Ag12Cu2Zn in Immm; DFT-r2SCAN; average volume per atom: 16.3 Å³ per atom
Si4SOSe6 in Cm; r2SCAN+D3(BJ); average volume per atom: 26.2 Å³ per atom
SnRuSc2 in P4/mmm; MACE-MPA-0 (machine-learned potential); average volume per atom: 19.7 Å³ per atom
PdPtF8 in Imm2; HSEsol; average volume per atom: 12.6 Å³ per atom